Simulation summary

formula	symmetry	case	functional	remark	b(¹⁰⁷Ag) (A∥ = a + 2b) [MHz]
ordered Hf0.5Zr0.5O2	Pc	Ag substitutional on Hf, polar orthorhombic phase, Hf and Zr in alternate (001) planes, charge +1, spin 1, about C1 symmetry, nucleus: Ag with 5 O at 1.98 to 2.52 Å, part of the defect, 2.52 Å from the atom with the most spin	PBEsol on HSE06 geometries	transition-metal guests' couplings missed their lab check; a lower, rearranged state exists; the orbital term is left out, and may be large	-3.75
wurtzite AlN	P63mc	Ag on Al's site, charge -1, spin 1/2, about C3v symmetry, nucleus: Ag with 4 N at 2.14 to 2.18 Å, part of the defect, 2.14 Å from the atom with the most spin	DD-PBE0 on HSE06 geometries	transition-metal guests' couplings missed their lab check; the orbital term is left out, and may be large	-28.4